Computed values

* Si(GeH3)(SiH3)(OH)-GeH3 in water, reactant, before attack at the bond written as a dash: B3LYP-D4/C-PCM Si–Ge_LG distance (LG: leaving group) 2.400 angstrom
* first transition state for breaking the Si-Ge bond between SiH(GeH3)(OH) and GeH3 (SiGe cluster model) by OH⁻ in the presence of N(CH3)4⁺ in water, 3 further explicit waters, etchant at 1 mol/L, its parts already together, associative path; at this point: Si-O forms: B3LYP-D4/C-PCM Si–Ge_LG distance (LG: leaving group) 2.392 angstrom, modulus of the imaginary frequency ωi 70 cm^-1, silicon–oxygen separation along the forming bond 2.698 angstrom, entering group–reaction centre–leaving group angle 75 °